{"compound": "Si8 Ti3 V1", "space_group": "Pmm2, #25", "method": "DFT-PBEsol", "density of states within about 0.4 eV of the Fermi level [states/eV per atom]": 0.379}
{"compound": "Ga1 In1 N1 Sb1", "space_group": "P3m1, #156", "system": "under 1.5 GPa", "method": "DFT-PBEsol", "lattice constant a [Å]": 3.850, "lattice constant c [Å]": 6.548, "density [g/cm³]": 6.329, "mean distance to the nearest neighbour [Å]": 2.174, "mean distance from the N site to its 4 nearest neighbours [Å]": 2.194}